At the HSE06 level, a (11$\bar{2}$0) slab of ZnInF$_6$ in R$\bar{3}$ (d$_{slab}$ = 13.2 Å) shows a calculated bandgap of 0.00 eV.
According to HSE06, the (11-20) surface of HfAuZn4 in P6/mmm (4.3 Å film) has a calculated bandgap of 0.00 eV.
According to AM05, InBiS2 in R-3m has a calculated bandgap of 0.00 eV.
At the r2SCAN+SOC level, a (11$\bar{2}$0) slab of NbWSi$_2$C$_4$ in P3m1 (d$_{slab}$ = 7.8 Å) shows a calculated bandgap of 0.00 eV.
At the rev-vdW-DF2 level, Sb$_2$SnTe$_4$Se in P1 shows a calculated bandgap of 0.29 eV.
According to HSE06, the (100) surface of YZnSbO in P4/nmm (8.1 Å film) has a calculated bandgap of 1.03 eV.
At the HSE12s level, a (001) slab of ZrMoGe in Pnma (d$_{slab}$ = 4.1 Å) shows a calculated bandgap of 0.00 eV.
At the r2SCAN+rVV10 level, a (110) slab of ZrPbO$_4$ in I4$_1$md (d$_{slab}$ = 9.8 Å) shows a calculated bandgap of 1.71 eV.
According to HSEsol, Ba$_2$Pt$_2$InPbGe$_4$ in P4mm has a calculated bandgap of 0.00 eV.
At the PBEsol level, U$_4$N$_4$ICl$_3$ in I4mm (remark: doubtful) shows a calculated bandgap of 0.00 eV.
At the r2SCAN+rVV10 level, a (10$\bar{1}$0) slab of LiTl$_2$TiCl$_6$ in R$\bar{3}$ (d$_{slab}$ = 8.0 Å) (remark: doubtful: the smearing may have much effect on the result) shows a calculated bandgap of 0.23 eV.
According to r²SCAN, ZrTiSi$_2$O$_8$ in I$\bar{4}$ has a calculated bandgap of 2.83 eV.
According to HSE06, the (0001) surface of MgGa2 in P63/mmc (13.6 Å film) has a calculated bandgap of 0.00 eV.
According to HSE06, a (11-20) film of TaWC2 (about 7 Å thick, with Mo for the outermost Ta) has a calculated bandgap of 0.00 eV.
At the MS-B86bl level, V$_5$RuFe$_4$ in P4/mmm (remark: doubtful) shows a calculated bandgap of 0.00 eV.
At the LAK level, Al1 Ga1 O6 Si2 in P31m shows a calculated bandgap of 4.68 eV.